Computed values

formula & space group & case & method & remark & result \\
\hline
B2 CsBr & - & at 1 GPa & DFT (LDA) & doubtful & hole mass (harmonic mean over directions) 0.994 m_e \\
monoclinic GaSc$_{7}$N$_{8}$ & C2/m & - & DFT-PBE & doubtful: the gap is so narrow that the bands may be inverted & hole mass (harmonic mean over directions) 0.412 m_e \\
Cd2Sc2AlGaO8 & Pm & on the lattice of Mg2Sc2AlGaO8 & DFT-PBE & doubtful & hole mass (harmonic mean over directions) 2.643 m_e \\
TaVO5 & Pmm2 & +4.5% shear strain between [010] and [001] & DFT-PBE & - & hole mass (harmonic mean over directions) 2.868 m_e; energy relative to the unstrained cell 4.581 meV/atom; shear stress 2.438 GPa \\